DFT-HSE06 predicts that a Si dangling bond with back-bonds to two Si and one O near the interface between SiO2 and Si0.75Ge0.25(001) pseudomorphic to Si (0.7 Å into the Si0.75Ge0.25 from interface 2, total charge +1, reaction: Si-F → bare Si + F in a nearby bond) (remark: one path at one site in one model; more than one step, with one saddle converged; not checked against measurements) has a saddle-point energy vs. neutral passivated site plus a hole at EV of Si0.75Ge0.25 of 3.06 eV.